* titanium adatom on cobalt (0001): r2SCAN+rVV10 (remark: this method missed its lab check on metal adatoms) ΔE_ads from the free atom (negative = exothermic) -4.983 eV
* isolated Ru adatom on 2 ML of pseudomorphic W on Ta(110): r2SCAN+rVV10 (remark: this method missed its lab check on metal adatoms; the added element's arrangement is assumed) ΔE_ads from the free atom (negative = exothermic) -6.455 eV
* one Ru adatom on the Ir(111) surface biaxially compressed by 3%: RPBE (remark: the same calculation in r2SCAN+rVV10 missed its lab check on metal adatoms) ΔE_ads from the free atom (negative = exothermic) -4.074 eV
* a single Ru adatom on Rh(111): RPBE (remark: the same calculation in r2SCAN+rVV10 missed its lab check on metal adatoms; functionals disagree on its spin) ΔE_ads from the free atom (negative = exothermic) -3.979 eV
* isolated Cu adatom on Ru(0001) with 25% Zn in the top layer: RPBE (remark: the same calculation in r2SCAN+rVV10 missed its lab check on metal adatoms; the added element's arrangement is assumed) ΔE_ads from the free atom (negative = exothermic) -2.757 eV
* isolated Nb adatom on the clean, Ti-terminated TiN(111) surface: r2SCAN+rVV10 (remark: this method missed its lab check on metal adatoms; the program warned about an electronic state; the slab's magnetism may be an artefact) ΔE_ads from the free atom (negative = exothermic) -5.398 eV
* individual Mo atom on the (110) surface of V: GGA-PBEsol (remark: the same calculation in r2SCAN+rVV10 missed its lab check on metal adatoms) ΔE_ads from the free atom (negative = exothermic) -5.896 eV
* one Mo adatom on the Cu(100) surface biaxially compressed by 1.5%: r2SCAN+rVV10 (remark: this method missed its lab check on metal adatoms) ΔE_ads from the free atom (negative = exothermic) -2.679 eV